First-principles data

Task: estimate the DFT (LDA) result for ZrRhAs (space group F-43m).
Answer: C44 76.32 GPa, VRH Poisson's ratio 0.333, polycrystalline longitudinal sound velocity 5.576 km/s, polycrystalline transverse sound velocity 2.790 km/s and Debye temperature derived from elastic moduli 355.8 K

Q: What does DFT-r2SCAN give for YZnGa (space group P63mc) (at 4 GPa)?
A: The mean density of states in a window of roughly ±0.2 eV centred on EF is 0.131 states/eV per atom.

Q: What does DFT-r2SCAN give for zinc sulphide (space group P3m1, #156) (biaxial ε∥ = +1%, (10-10) plane)?
A: The lowest zone-center optical phonon frequency (negative if imaginary) is 27.73 cm^-1.

Q: What does SevenNet-l3i5 (machine-learned potential) give for YCuSnSe2S (space group Cc, #9) (+2.4% equibiaxial strain in (100), other strain components zero)?
A: The energy relative to the unstrained structure is 6.973 meV atom⁻¹ and the mean biaxial stress (tension positive) is 1.816 GPa.